Simulation summary

Crystal  System  Method  Remark  Result
amorphous Al2O3 film surface with an areal OH density of 7.2/nm²  reaction C4H10O3P* + H2O → BuPO3H2 + OH* at a full inhibitor layer of butylphosphonic acid (bound by BuPO3H2 + OH* → PC4H10O3* + H2O; 5.4 per nm²), 1.11 nm² supercell  r2SCAN+rVV10  this method missed its lab check on layers' densities and losses; one patch of a glass that a learned potential made; the reference surface relaxed to a lower form; the slab has a lower form  transition-state energy relative to the adsorbed state 0.98 eV; TS energy relative to separated reactants 0.54 eV
clean TiN(100)  reaction [C6H5O3P]H* + MoCl5 → [C6H5O3P]MoCl4* + HCl at a full inhibitor layer of phenylphosphonic acid (bound by PhPO3H2 → PC6H6O3* + ½ H2; 4.5 per nm²), 1.78 nm² supercell  r2SCAN+rVV10  not checked against measurements; from a constrained structure, not a true saddle; the adsorbed precursor is ionized, so this holds only at about one per cell  transition-state energy relative to the adsorbed state 3.41 eV
amorphous HfO2 film surface with an areal OH density of 6.7/nm²  reaction C8H11O2Si* + H2O → C8H12O3Si + H* at a full inhibitor layer of trimethoxy(phenyl)silane (bound by SiPh(OMe)3 + H* → SiC8H11O2* + CH4O; 2.5 per nm²), 1.19 nm² supercell  optB88-vdW//r2SCAN+rVV10  r2SCAN+rVV10 missed its lab check on layers' densities and losses; a higher saddle may lie on the way; one patch of a glass that a learned potential made  transition-state energy relative to the adsorbed state 1.49 eV; TS energy relative to separated reactants 0.84 eV
clean Rh(111) surface  reaction SiMe3(NMe2) → C5H14NSi* + H* (by C-H scission; SiMe3(NMe2) = (dimethylamino)trimethylsilane), 0.99 nm² supercell  rev-vdW-DF2//r2SCAN+rVV10  r2SCAN+rVV10 missed its lab check on barriers; its electronic state is in doubt; r2SCAN+rVV10's magnetism here may be an artefact  transition-state energy relative to the adsorbed state 0.41 eV; TS energy relative to separated reactants -0.77 eV
clean W(110) surface  reaction C6H5S* + H2 → PhSH + H* at a full inhibitor layer of benzenethiol (bound by PhSH → C6H5S* + ½ H2; 2.0 per nm²), 1.48 nm² supercell  RPBE//r2SCAN+rVV10  r2SCAN+rVV10 missed its lab check on layers' densities and losses; a lower path may exist; the products lie above the transition state  transition-state energy relative to the adsorbed state 1.04 eV; TS energy relative to separated reactants 1.08 eV; largest barrier from any local minimum along the path 1.82 eV
amorphous Si3N4 bearing 4.3 fluorine atoms and 4.3 NH groups per square nanometer  reaction RuCp2 → Ru(C5H5)* + C5H5* (opening one of the surface's Si-N bonds; RuCp2 = bis(cyclopentadienyl)ruthenium), 1.16 nm² supercell  optB88-vdW//r2SCAN+rVV10  r2SCAN+rVV10 missed its lab check on barriers; a higher saddle may lie on the way; crowded by its periodic images; its edge-sharing tetrahedra may be unusually reactive; one patch of a glass that a learned potential made; the saddle covers only part of the step; the slab has a lower form  transition-state energy relative to the adsorbed state 2.71 eV; TS energy relative to separated reactants 1.93 eV
wz-CoO(0001) with 5.7 bridging OH nm⁻², as a model of the native oxide on cobalt  reaction SiMe2(NMe2)2 → SiMe2(NMe2)* + NMe2* (SiMe2(NMe2)2 = bis(dimethylamino)dimethylsilane), 1.40 nm² supercell  optB88-vdW//r2SCAN+rVV10  r2SCAN+rVV10 missed its lab check on barriers; includes a rearrangement of the surface; this method nearly closes the oxide's gap  transition-state energy relative to the adsorbed state 0.71 eV
Si(100)-2×1:H, with a single H on every dimer atom  reaction Si-H* + Mo(NtBu)2(NMe2)2 → Si-(Mo(NtBu)2(NMe2)2·H)* (Mo(NtBu)2(NMe2)2 = bis(tert-butylimido)bis(dimethylamido)molybdenum), 2.36 nm² supercell  rev-vdW-DF2//r2SCAN+rVV10  r2SCAN+rVV10 missed its lab check on barriers  transition-state energy relative to the adsorbed state 1.10 eV; TS energy relative to separated reactants 0.47 eV
product state of O-H* + CoCp2 → O-Co(C5H5)* + CpH on a-SiO2 at 4.1 OH nm⁻²  reaction Co(C5H5)* + H2 → CoH* + CpH, 1.45 nm² supercell  optB88-vdW//r2SCAN+rVV10  not checked against measurements; a spin crossing wasn't calculated; one patch of a glass that a learned potential made; the precursor's own reaction is doubtful; the slab has a lower form  transition-state energy relative to the adsorbed state 0.75 eV; TS energy relative to separated reactants -0.07 eV
Ru(0001), with a full layer of H in fcc hollows  reaction Ru(dmbd)(CO)3 → Ru(dmbd)(CO)2* + CO* (Ru(dmbd)(CO)3 = tricarbonyl(2,3-dimethylbutadiene)ruthenium), 1.01 nm² cell  RPBE//r2SCAN+rVV10  r2SCAN+rVV10 missed its lab check on barriers; the saddle may be that of another motion  transition-state energy relative to the adsorbed state 1.72 eV; TS energy relative to separated reactants 2.10 eV
Si0.5Ge0.5(100) surface in which each Si–Ge dimer has OH on Si and H on Ge, with the OH alternating between the two sides of the row  reaction Ru(tmm)(CO)3 → Ru(tmm)(CO)2* + CO (Ru(tmm)(CO)3 = tricarbonyl(trimethylenemethane)ruthenium), 1.22 nm² supercell  HSE06-D3(BJ)//r2SCAN+rVV10  r2SCAN+rVV10 missed its lab check on barriers; one random arrangement of the alloy  transition-state energy relative to the adsorbed state 1.72 eV; TS energy relative to separated reactants 1.04 eV
θ-TaN(0001) slab with a complete layer of NH sitting where the next N atoms would be  reaction N-H* + Ru(EtCp)2 → N-Ru(EtCp)* + EtCpH (Ru(EtCp)2 = bis(ethylcyclopentadienyl)ruthenium), 0.89 nm² supercell  optB88-vdW//r2SCAN+rVV10  r2SCAN+rVV10 missed its lab check on barriers; a structure isn't fully relaxed; crowded by its periodic images; its electronic state is in doubt  transition-state energy relative to the adsorbed state 3.29 eV; TS energy relative to separated reactants 2.10 eV